DFT results

the gas-phase reaction CH3CH2N(CH3)CH3 → N(CH3)2 + C2H5 by ωB97M-V//PBE0-D3(BJ) -> reaction enthalpy at 298 K 323.8 kJ/mol